Simulation summary

Task: estimate the GGA-PBE result for GeSn2N4 [I-42d].
Answer: ΔEf 0.3 eV per atom

Q: What does SevenNet-l3i5+D3(BJ) (machine-learned potential) give for InScO3 [Cm]?
A: The ΔEf is -2.5 eV per atom.

Q: What does SevenNet-l3i5 (machine-learned potential) give for CdHgS2 [R3m]?
A: The ΔEf is -0.4 eV per atom.

Q: What does PET-OMAD-S (machine-learned potential) give for TaAlN [P4/nmm]?
A: The ΔEf is -0.7 eV per atom.

Task: estimate the PBE+D3(BJ) result for AuSbAsCl [P3m1].
Answer: ΔEf 0.0 eV per atom

Q: What does DFT-LDA give for Al2TeSe [R3m]?
A: The ΔEf is -0.5 eV per atom.

Q: What does r2SCAN+rVV10 give for W3MoSe8 [P-6m2]?
A: The ΔEf is -0.6 eV per atom.

Task: estimate the DFT-LDA result for Pt3Zn3SnSb [Pmm2] (remark: doubtful: it includes the strain energy of another functional's geometry).
Answer: ΔEf -0.2 eV per atom